First-principles data

GaMe3 adsorbed on Ge(100)-(2×1), with one H on each dimer atom, coverage 0.78 per nm², reacted: split into GaC2H6 (on Ge) and CH3 (on Ge), 1 Ga-C bond opened by ωB97M-V//r2SCAN+rVV10 (remark: not checked against measurements; other products may be lower) => reactive chemisorption energy, gas-phase reference (negative = exothermic) -0.62 eV
gas-phase reaction Hf(NEtMe)(OMe)3 → Hf(NHMe)(OMe)3 + C2H4 by r2SCAN-D4//PBE0-D3(BJ) (remark: not checked against measurements) => heat of reaction at 298 K (ΔH, negative if exothermic) 89.2 kJ mol⁻¹
the aqueous oxidation of the Ge-Si bond of GeH3-SiH3 (a cluster model of SiGe) by peracetic acid, 3 further explicit waters, etchant at 1 mol/L, an alternative to the lowest path found, multistep oxidation by r2SCAN-D4/SMD//B3LYP-D4 (remark: this method missed its lab check; ωB97M-V's barriers for Ge and SiGe are far above those from measured etch rates) => Gibbs free energy barrier at 25 °C (largest rise from the reactants or any preceding minimum) 83.6 kJ mol⁻¹
amorphous HfO2 with 6.7×10¹⁴ OH/cm², tetrakis(dimethylamido)hafnium adsorbed on a full inhibitor layer of iodoethane (bound by EtI → C2H5* + I*; 1.7 per nm²), less one molecule per cell,, in-plane cell area 1.19 nm² by optB88-vdW//r2SCAN+rVV10 (remark: not checked against measurements; includes a rearrangement of the surface; one patch of a glass that a learned potential made) => molecular E_ads, negative for exothermic adsorption -1.62 eV
Cd-doped antipolar orthorhombic Pbca ZrO2 with 6.25% Cd on the cation sites and 3.12% charge-compensating O vacancies on the O sites, zero stress, one Zr30Cd2O62 special quasirandom structure (SQS) by HSE06 on r2SCAN+rVV10 geometries (remark: not checked against measurements) => E_HOMO − E_HOMO(polar Pca2_1 phase), anion-aligned -0.15 eV, lowest unoccupied level relative to that of the polar Pca21 phase, aligned at the anions -0.03 eV
gas-phase dissociative ionization e⁻ + Ta(OMe)4 → Ta(OMe)3 + OCH3⁺ (rearranged) + 2 e⁻ by PBE0-D3(BJ)//ωB97X-D3(BJ) (remark: not checked against measurements) => 0 K thermochemical threshold energy 11.14 eV
Ru(0001) surface carrying 11.9 adsorbed fluorine atoms per nm², with no termination before adsorption, removal of one surface atom as RuF(g), 0.76 nm² slab cell by r2SCAN+rVV10 (remark: not checked against measurements; an upper bound) => E_rem, lowest value among the sites found, any ligands sourced from the surface 6.88 eV
InGaZnO4 (amorphous), O atom (bonded to 3 In and 1 Zn; 3.34 Å from the defect) at an O vacancy (charge 0; the missing O was bonded to 1 In, 1 Ga and 1 Zn; nearest metals Ga at 1.7 Å, Zn at 1.8 Å, In at 2.4 Å, Zn at 3.2 Å and In at 3.4 Å) by LAK on r2SCAN geometries (remark: such values missed their lab check; a learned potential made the glass) => ¹⁷O quadrupole coupling C_Q (eQV_zz/h) 4.43 MHz
F⁻ + GeHCl⁺ ion-pair channel of gas-phase GeHFCl under electron impact by B2GP-PLYP-D3(BJ)//ωB97X-D3(BJ) (remark: not checked against measurements) => 0 K thermochemical threshold energy 9.79 eV
reaction Ir(MeCp)(chd)* + O* → Ir(cyclo[C(CH2)CHCHCHCH])(chd)* + OH* on Ir(211), chd: 1,3-cyclohexadiene by harmonic transition-state theory on rev-vdW-DF2 (remark: this method missed its lab check on barriers) => log10 of the site-normalized forward rate constant in s⁻¹ at unit coverages, 200 °C -9.9, log10 of the site-normalized forward rate constant in s⁻¹ at unit coverages, 300 °C -6.0, log10 of the site-normalized forward rate constant in s⁻¹ at unit coverages, 400 °C -3.2
the gas-phase dissociation ZrCpMe → ZrMe + Cp by B2GP-PLYP-D3(BJ)//ωB97X-D3(BJ) (remark: not checked against measurements; a ground state's spin is unsure; spin-contaminated) => ΔE_diss(0 K) 4.75 eV
Si(111) with a full layer of H, one on each top Si atom, etch step (*Si)GeH2(OH) + HF(g) → *SiH + GeH2F(OH)(g) (HF breaking the last Ge-Si back bond), 1.15 nm² slab cell by transition-state theory on rev-vdW-DF2//r2SCAN+rVV10 (remark: r2SCAN+rVV10 missed its lab check on barriers) => log10 of the rate per empty site in s⁻¹ for gas-phase reactant at 1 Torr crossing the barrier at 25 °C -19.1, log10 of the rate per empty site in s⁻¹ for gas-phase reactant at 1 Torr crossing the barrier at 250 °C -9.8, log10 of the rate per empty site in s⁻¹ for gas-phase reactant at 1 Torr crossing the barrier at 600 °C -4.7, lg(k/s⁻¹) at 25 °C, reactant already adsorbed -17.2, lg(k/s⁻¹) at 250 °C, reactant already adsorbed -4.4, lg(k/s⁻¹) at 600 °C, reactant already adsorbed 2.4
bare Cu(111) slab, surface Cu atom (bonded to 9 Cu, and to Br of the adsorbate; level with the adsorbate-free surface's top heavy atom; one of 5 alike) beside reacted SiBr4 (split into Br3Si (on Cu) and Br (on Cu)), at a coverage of 1.14/nm² by RPBE ΔSCF on r2SCAN+rVV10 geometries (remark: its lab check passed, but had no case like this; other products may be lower) => Fermi-referenced Cu 2p3/2 XPS binding energy calibrated to a single measured peak 932.62 eV, Cu 2p3/2 chemical shift referenced to the substrate's own Cu 2p3/2 line -0.19 eV
SiO2 on Si0.75Ge0.25(110) biaxially strained to the Si lattice constant, O atom (bonded to 2 Si at 1.61 Å with an angle of 142°; 4.1 Å from the defect's centre; 3.6 Å into the amorphous SiO2 from the interface) at a Si dangling bond (backed by three O) (charge 0; spin moment 1 μB; 4.3 Å into the amorphous SiO2 from the interface) in a stack by HSE06 (remark: one small model of the interface) => oxygen partial atomic charge (IAO scheme, ground state) -0.91 e
Mo(110) (clean surface), HfCl4 adsorbed on a full inhibitor layer of butylphosphonic acid (bound by BuPO3H2 → PC4H10O3* + ½ H2; 5.9 per nm²), in-plane cell area 1.54 nm² by optB88-vdW//r2SCAN+rVV10 (remark: not checked against measurements) => molecular E_ads, negative for exothermic adsorption -0.48 eV
non-crystalline In–Ga–Zn oxide with [In]:[Ga]:[Zn] = 1:4:1, 13 non-hydroxyl O atoms (those within 4 Å of the defect) at interstitial H (charge +1; as a hydroxyl; nearest metals In at 2.4 Å, Ga at 2.5 Å, Ga at 2.6 Å, Ga at 2.8 Å and Ga at 3.0 Å) by r²SCAN (remark: not checked against measurements; a learned potential made the glass; without the cell's charged background, about 0.2 eV higher per unit of positive charge) => mean O 1s binding energy shift in the initial-state approximation, relative to the same atoms without the defect 0.17 eV
gas-phase ion-pair formation e⁻ + (SiMeCl2)2 → CH3SiCl2SiCl2⁻ + CH3⁺ + e⁻, parent molecule: 1,1,2,2-tetrachloro-1,2-dimethyldisilane by r2SCAN-D4//ωB97X-D3(BJ) (remark: not checked against measurements) => 0 K thermochemical threshold energy 11.01 eV
the reaction Ti(CH3CH(CH3)O)2* → Ti(CH3CH(CH3)O)(CH3C(CH3)O)* + H* on N/Ti-terminated TiN(100) by harmonic transition-state theory on RPBE//rev-vdW-DF2 (remark: the barrier may be too low, as DFT didn't follow the whole path) => 200 °C forward rate constant, log10(k/s⁻¹) -0.6, 300 °C forward rate constant, log10(k/s⁻¹) 1.7, 400 °C forward rate constant, log10(k/s⁻¹) 3.3
methylated a-SiO2 slab modeling SiOCH, bearing 2.8 Si-CH3 groups and 1.4 OH groups per nm², phenol adsorbed, in-plane cell area 1.45 nm² by transition-state theory on ωB97M-V//r2SCAN+rVV10 (remark: not checked against measurements; one patch of a glass that a learned potential made; the slab may have a lower form) => Arrhenius Ea for molecular desorption at 250 °C 0.78 eV, common logarithm of k_des in s⁻¹ for the molecularly adsorbed species leaving intact at 150 °C 8.2, common logarithm of k_des in s⁻¹ for the molecularly adsorbed species leaving intact at 250 °C 10.0, common logarithm of k_des in s⁻¹ for the molecularly adsorbed species leaving intact at 350 °C 11.2, common logarithm of k_des in s⁻¹ for the molecularly adsorbed species leaving intact at 450 °C 12.0
CaIrSn2 (Cmcm), r2SCAN structure, axes a < c < b by HSE06 => specific Sharvin conductance, (001) plane 0.365 ×10¹⁵ S/m², specific Sharvin conductance, (100) plane 0.438 ×10¹⁵ S/m², specific Sharvin conductance, (010) plane 0.276 ×10¹⁵ S/m², specific Sharvin conductance, (110) plane 0.421 ×10¹⁵ S/m², specific Sharvin conductance, (101) plane 0.425 ×10¹⁵ S/m², specific Sharvin conductance, (011) plane 0.350 ×10¹⁵ S/m²
elementary step HfCl2* → HfCl* + Cl* at the Hf/N-terminated (100) surface of HfN by rev-vdW-DF2 (remark: this method puts whole depositions too far uphill; the program warned about an electronic state) => ΔE_rxn (species adsorbed separately) 0.98 eV
gaseous SnCp2 by PBE0-D3(BJ) => r_min(Sn–C), centre to ligand 2.527 angstrom, d_max(Sn-C), center to ligand 2.873 angstrom, partial charge on the central Sn from IAO population analysis 0.76 e, Bader charge of the central Sn atom 1.02 e
polar o-phase (Pca21) Hf0.5Zr0.5O2 (110) film with 12 layers of metal ions and vacuum on both sides, adsorbate-free, polar along c, Hf and Zr ordered in alternate layers by r2SCAN+rVV10 (remark: not checked against measurements) => cation layer 1 effective coordination number (layers numbered from the surface, mean of top and bottom) 5.3, cation layer 2 effective coordination number (layers numbered from the surface, mean of top and bottom) 6.6, cation layer 3 effective coordination number (layers numbered from the surface, mean of top and bottom) 6.9, cation layer 4 effective coordination number (layers numbered from the surface, mean of top and bottom) 6.8, cation layer 5 effective coordination number (layers numbered from the surface, mean of top and bottom) 6.8, cation layer 6 effective coordination number (layers numbered from the surface, mean of top and bottom) 6.8
superlattice intrinsic stacking fault on (1 1 1) with displacement vector 1/3[-1 -1 2] in L12 Al3Sc by r2SCAN + Landauer transport (remark: this method missed its lab check on pure metals' clean boundaries) => specific resistance 0.622 fΩ m², mean electron reflectance 25.3 %, areal Landauer conductance 0.4068 ×10¹⁵ S/m²
gas-phase reaction Al(NEt2)3 + H2S → Al(NEt2)2(SH) + HNEt2 by PBE0-D3(BJ) (remark: not checked against measurements) => heat of reaction at 298 K (ΔH, negative if exothermic) -36.0 kJ mol⁻¹, reaction entropy change at 298 K, 1 bar 42 J/(mol K)
Zr (P6_3/mmc), H_i diffusion, over-barrier hopping only, along the fastest axis, only slightly anisotropic by r2SCAN + harmonic transition-state theory (remark: this method missed its lab check on activation energies) => log₁₀[D(100 °C)/(m² s⁻¹)] -12.5, log₁₀[D(400 °C)/(m² s⁻¹)] -9.7, log₁₀[D(800 °C)/(m² s⁻¹)] -8.4, activation energy for diffusion from the Arrhenius slope at 400 °C 0.47 eV, common logarithm of the diffusion frequency factor D₀ in m²/s at 400 °C -6.1
Pca2_1 HfO2:(La,Gd) with 6.25% La and 6.25% Gd on the cation sublattice and 3.12% charge-compensating V_O on the O sublattice, at zero stress, single quasirandom Hf28La2Gd2O62 supercell without domain walls, tensor axes: 1 long axis, 3 along P (P = 0 in fluorite) by r2SCAN+rVV10 => frozen-ion piezoelectric constant e33 0.48 C m⁻², ion-relaxation contribution to e33 -1.33 C m⁻², elastic constant C33 without internal-strain relaxation 433 GPa
Si–N bond cleavage in Si(NHSiH3)2F-NHSiH3 (a silicon nitride cluster model) by HF2⁻ with NH4⁺ in aqueous solution, associative route in 1 M pre-associated etchant with 3 extra explicit solvent waters by ωB97M-V/SMD//B3LYP-D4 (remark: this method missed its lab check; ωB97M-V's Si-N barriers are far below those from measured etch rates) => Gibbs free energy barrier at 25 °C (largest rise from the reactants or any preceding minimum) 49.1 kJ mol⁻¹, log₁₀(k_TST/s⁻¹) per bond (25 °C, [preassociated etchant] = 1 M) 4.2
oxygen adatom on the (0001) face of Ti5Si3 with both silicon and titanium in the terminating layer by rev-vdW-DF2 (remark: the program warned about an electronic state; an adsorbed atom has sunk below the surface) => total net Bader charge summed over the adsorbate atoms -1.41 e, adsorption-induced work function shift Δφ for a surface area of 1.44 nm² per adsorbate 0.02 eV, highest unscaled harmonic adsorbate frequency ω_max 410 1/cm
gas-phase reaction CH3NH2 → CH2NH + H2 by RPBE//PBE0-D3(BJ) (remark: not checked against measurements) => ΔH_rxn at 298 K 95.3 kJ mol⁻¹
polar orthorhombic (Pca21) Hf0.5Zr0.5O2 with Ce on 6.25% of the cation sites, εxx = εyy = +2% referred to the polar phase's (111) plane, this phase's own lowest-energy orientation, one SQS realization, Hf15Zr15Ce2O64 by LDA (remark: not checked against measurements) => computed bandgap energy (counting any defect levels) 2.08 eV
C2H2 adsorbed on Si-terminated CoSi2(111) by rev-vdW-DF2 => ΔZPVE on adsorption 0.11 eV, total net Bader charge summed over the adsorbate atoms -1.46 e, adsorption-induced work function shift Δφ for a surface area of 1.12 nm² per adsorbate -0.27 eV, highest unscaled harmonic adsorbate frequency ω_max 2967 1/cm